First-principles data

orthorhombic Sr₂ZnPSb in Cmc2₁, pressure: 4 GPa
functional: EV93
median ħω of optical transitions: 3.310 eV